Simulation summary

Formula & Case & Functional & Remark & Cu 2p3/2 core-level binding energy (CLBE, Fermi-level reference, aligned to one measured peak) [eV] & Cu 2p3/2 binding energy shift relative to the substrate peak [eV] \\
\hline
bare Cu(100) surface & surface Cu atom (bonded to 8 Cu, and to O of the adsorbate; 0.1 Å above the adsorbate-free surface's top heavy atom; one of 2 alike) beside intact adsorbed hexafluoroacetylacetone (enol), at a coverage of 0.99/nm² & PBEsol ΔSCF on r2SCAN+rVV10 geometries & its lab check passed, but had no case like this & 932.34 & -0.47 \\